First-principles data

At the r²SCAN level, interstitial hydrogen near the interfaces of Si3N4 with the two polar faces of GaN (2.3 Å into the GaN from interface 1, the Ga face, (0001), of GaN against Si3N4, bonded to 1 N at charge +1, bonded to 2 Ga at charge -1, Fermi level at the VBM of GaN, against H2 molecules) (remark: one site in one model; not checked against measurements) shows a ΔHf (q = +1) of -0.20 eV, a ΔHf (q = 0) of 2.87 eV and a ΔHf (q = -1) of 4.23 eV.